Calculated properties

* Nb<sub>5</sub>TiCN<sub>5</sub> [No. 156]: DFT (r2SCAN) calculated VBM–CBM gap 0.0 eV
* Pb<sub>2</sub>ZnSnS<sub>4</sub> [No. 25], on the lattice of Pb2CdSnS4: HISS calculated VBM–CBM gap 0.3 eV
* Ba<sub>2</sub>AlTaO<sub>6</sub> [No. 225], at 10 GPa: hybrid DFT (HSE06) calculated VBM–CBM gap 4.9 eV
* In<sub>3</sub>Sn<sub>2</sub> [No. 164]: SOGGA11 calculated VBM–CBM gap 0.0 eV
* In<sub>2</sub>AlP<sub>2</sub>As [No. 8]: DD-RSH-CAM calculated VBM–CBM gap 1.7 eV
* In<sub>3</sub>SbSeS [No. 63]: hybrid DFT (HSE06) calculated VBM–CBM gap 0.0 eV
* Li<sub>2</sub>YGaTe<sub>4</sub> [No. 82]: DD-PBE0 calculated VBM–CBM gap 2.6 eV
* AuBiS2 [R-3m], +1.5% biaxial strain in the (0001) plane, other dimensions held: DSH calculated VBM–CBM gap 1.5 eV